{"formula": "corundum (alumina)", "case": "Cl replacing O neighboring an O self-interstitial, defect charge of +1", "xc": "DFT (r2SCAN)", "remark": "such values missed their lab check, which had only other elements", "initial-state ΔBE(Al 2p) vs. defect-free crystal (single atom at r = 3.5 Å from defect center) [eV]": 0.60}